pristine Ru(0001), reaction SiMe3(OMe) → SiMe3* + OMe* (SiMe3(OMe) = methoxytrimethylsilane), 1.01 nm² surface unit cell | r2SCAN+rVV10 (remark: not checked against measurements) | reaction energy (from the separated reactants to the adsorbed products, with the surface annealed): -1.36 eV